{"formula": "gaseous WI5⁻", "case": "triplet, anion of: tungsten pentaiodide", "xc": "ωB97X-D3(BJ)", "shortest centre–ligand W–I bond distance [Å]": 2.597, "longest center-to-ligand W–I distance [Å]": 2.693, "θ_min(I–W–I) [degrees]": 90, "largest I–W–I bond angle [degrees]": 180}